Computed values

At the r2SCAN with HSE06's shift level, Si$_{0.81}$B$_{0.19}$O$_{0.38}$N$_{1.02}$ glass (remark: a learned potential made the glass) shows a calculated Tauc gap of 4.83 eV and a refractive index at 633 nm of 1.881.

At the r2SCAN+rVV10 level, amorphous Si60La21B19 oxide (remark: a learned potential made the glass) shows a density of 3.213 g/cm³, a Young's modulus of 52.9 GPa, a mean coordination of the cations of 4.36, a mean bond length of 1.869 Å and a formation energy of -3.06 eV/atom.